Formula	Symmetry	Case	Functional	Remark	Result	lab value
cubic perovskite potassium calcium trichloride	-	-	DFT-PBE	-	volume 31.5 Å³ per atom	-
VNiF	R3m	-	DFT-PBE	-	lattice constant a 2.620 Å; lattice constant c 17.53 Å; density 6.149 g/cm³; mean distance to the nearest neighbour 2.202 Å; shortest distance from Ni to its first shell of neighbours 2.437 Å; longest distance from Ni to its first shell of neighbours 2.620 Å	-
Nb2Ti6Si7Ge	Pmmm	-	DFT-r2SCAN	-	lattice constant a 3.604 Å; lattice constant b 4.412 Å; lattice constant c 15.11 Å; density 5.130 g/cm³; mean distance to the nearest neighbour 2.596 Å; shortest distance from Si to its first shell of neighbours 2.551 Å	-
TaGe	Pm	-	PET-MAD-S 1.6 (machine-learned potential)	-	volume 17.8 Å³ per atom	-
rock salt silver monochloride	Fm-3m	-	WC+SOC	-	hole mass (harmonic mean over directions) 0.684 m_e	-
ScB3N4	Amm2	-	MACE-MPA-0 (machine-learned potential)	doubtful: it includes the strain energy of another functional's geometry	formation energy -0.64 eV per atom	-
lead monoselenide	-	nanosheet, -1% in-plane uniaxial strain perpendicular to the shortest lattice vector	DFT (LDA)	-	electron affinity 3.53 eV	-
WVO4	P2/m	+1.5% [001] uniaxial strain	DFT-r2SCAN	-	net magnetic moment 0.00 μB per atom	-
Cd4BeZnSe2Te4	P3m1	-	PET-OMAD-S (machine-learned potential)	-	shear modulus (Hill average) 13.17 GPa; Young's modulus (Hill average) 36.06 GPa; elastic constant C11 58.94 GPa; elastic constant C12 38.95 GPa; elastic constant C13 33.12 GPa; elastic constant C33 89.36 GPa	-
Ge6Si5C	P3m1	ε_biax = -0.8% in the (11-20) plane	SevenNet-0 (machine-learned potential)	-	volume 20.1 Å³ per atom	-
SnSiO3	P2/c	-	SevenNet-l3i5 (machine-learned potential)	-	volume 14.0 Å³ per atom	-
Cd3Hg3S5Se	P3m1	-	DFT-PBEsol	-	formation energy -0.38 eV per atom	-
PbSi4C3Ge2	P3m1	-	rSCAN	-	density of states within about 0.2 eV of the Fermi level 0.135 states/eV per atom	-
Mo3S4Se2	P3m1	-	SCAN	-	density of states within about 0.2 eV of the Fermi level 0.364 states/eV per atom	-
titanium(IV) oxide	P3_221	-	PET-OMat-S (machine-learned potential)	-	lowest optical phonon at the zone centre (negative if imaginary) 33.03 cm⁻¹	-
RuNi2Cu	P-6m2	-	DFT-PBE	-	volume 12.1 Å³ per atom	-
ZrSi2N4	I-42d	-	GFN1-xTB (tight binding)	-	theoretical smallest direct gap 1.457 eV	-
FeNi2Ge	P4/mmm	-1% biaxial strain in the (001) plane	DFT-PBE	not the ground state	density of states within about 0.2 eV of the Fermi level 0.724 states/eV per atom; mean Fermi velocity 2.190 10⁵ m/s; spin polarisation near the Fermi level -52.82 %; largest spin moment on one atom 2.153 μB; energy relative to the unstrained cell 2.120 meV/atom; mean in-plane stress, positive in tension -2.818 GPa	-
LiBiO2	R-3m	-	DFT (LDA)	-	lowest optical phonon at the zone centre (negative if imaginary) -162.3 cm⁻¹	-
HfZrNbN3	P3m1	ε_biax = +0.8% in the (0001) plane	DFT-r2SCAN	-	volume 11.5 Å³ per atom	-
BiSb3S3Te3	R3m	-	PBE+D3(BJ)	-	theoretical band gap 0.32 eV	-
Ge3Si2	R3m	-	SCAN	-	theoretical band gap 0.61 eV	Si0.4Ge0.6 (alloy, amorphous): optical gap 1.53 eV (film, hydrogenated (about 10 at.% H), E04 gap (absorption 10^4 cm-1), photothermal deflection spectroscopy)
CsRbW4S12	F-43m	-	LAK	-	density of states within about 0.4 eV of the Fermi level 0.449 states/eV per atom	-
W2S3Se	P-6m2	P-6m2 ordering, 20% unlike pairs	PET-OMat-S+D3(BJ) (machine-learned potential)	-	volume 18.2 Å³ per atom	-